With r2SCAN+rVV10, we obtain for Bi3FeO7 (space group C2221) a maximum on-site magnetic moment of 2.23 μ_B, a μ0M of 0.00 T and an energetic preference for ferromagnetism over the lowest-lying alternative ordering of -15 meV per magnetic atom.

Calculations on In11TiW12O48 (space group Cmmm) with r2SCAN+U (remark: the magnetic order is undecided) yield a maximum on-site magnetic moment of 0.74 μ_B, a μ0M of 0.17 T and an energetic preference for ferromagnetism over the lowest-lying alternative ordering of 0.0 meV per magnetic atom.